According to RPBE//rev-vdW-DF2, SiH2Cl2* on Co/Si-terminated CoSi(100) precovered with 3.4 CO/nm² (lateral cell area: 1.17 nm²) (remark: the same calculation in rev-vdW-DF2 missed its lab check on clean surfaces) has a binding energy to the surface (negative if bound) of -0.69 eV. At the ωB97M-V//r2SCAN+rVV10 level, acetylacetone (enol) adsorbed on bare β-Si3N4(10-10) (adsorbed without dissociation, 0.76/nm²) (remark: not checked against measurements; at best metastable, as a reacted form is lower in r2SCAN+rVV10; a bond of the surface opens) shows a ΔE_ads (negative means binding) of -2.89 eV. According to RPBE//rev-vdW-DF2, AlH3(N(CH3)3) adsorbed on Al-terminated Al3Ti(110) precovered with 6.4 I per nm² (1.4 nm² cell) (remark: the same calculation in rev-vdW-DF2 missed its lab check on clean surfaces; an adsorbed state may be short-lived; the layer has a lower arrangement that the search missed) has a binding energy to the surface (negative if bound) of 0.26 eV. At the optB88-vdW//rev-vdW-DF2 level, SiH4* on Ni/Si-terminated NiSi(111) precovered with 8.6 CO/nm² (lateral cell area: 1.16 nm²) (remark: the same calculation in rev-vdW-DF2 missed its lab check on clean surfaces; the surface itself rearranges) shows a binding energy to the surface (negative if bound) of -0.37 eV and a ΔE_ads relative to the clean surface (positive = weaker adsorption) of -0.06 eV. At the r2SCAN+rVV10//rev-vdW-DF2 level, Si3H8 adsorbed at 1.3 iPr-amd nm⁻² precoverage on the Si-terminated CoSi2(111) surface (1.49 nm² cell, iPr-amd: N,N'-diisopropylacetamidinate) (remark: the same calculation in rev-vdW-DF2 missed its lab check on clean surfaces) shows a binding energy to the surface (negative if bound) of -0.39 eV. According to r2SCAN+rVV10, OH adsorbed on α-cristobalite SiO2(101) with 4.9 Si-H per nm² (coverage 0.61 per nm², intact) (remark: not checked against measurements; at best metastable, as a reacted form is lower in r2SCAN+rVV10) has a ΔE_ads (negative means binding) of -0.14 eV. According to ωB97M-V//r2SCAN+rVV10, N2 on Si(100)-(2×1) with each dimer atom capped by a single F (adsorbed without dissociation, 0.85/nm²) (remark: not checked against measurements) has a ΔE_ads (negative means binding) of -0.19 eV. According to HSE06-D3//r2SCAN+rVV10, SiMe3(NHSiMe3) adsorbed on a free monolayer of WS2 (adsorbed without dissociation, 0.72/nm²) (remark: not checked against measurements) has a ΔE_ads (negative means binding) of -0.89 eV.